We ran GLLB-SC on InAl₃N₄ in Pm (+4.5% biaxial strain in the (001) plane) and found that its m_e* is 0.24 m_0.

When TiO2 (anatase, I41/amd) is measured, the electron mass is 1 m_e (single crystal). We ran PBEsol on titania in P3₂21 and found that its m_e* is 1.15 m_0.